{"formula": "α-cristobalite SiO2(101) with 4.9 single silanols per nm²", "case": "surface O atom (bonded to H and Si, and to Hf of the adsorbate; level with the adsorbate-free surface's top heavy atom) beside the adsorbed product of the step O-HfCl3* + HCOOH → O-HfCl2(O2CH)* + HCl (earlier: HfCl4 binds at O-H and loses Cl as HCl), coverage 0.61 per nm²", "xc": "r²SCAN+rVV10", "remark": "the product may have lower forms", "internuclear distance of the oxygen-hydrogen bond [Å]": 0.97, "internuclear distance of the oxygen-silicon bond [Å]": 1.68, "surface–adsorbate O–Hf bond length [Å]": 2.36}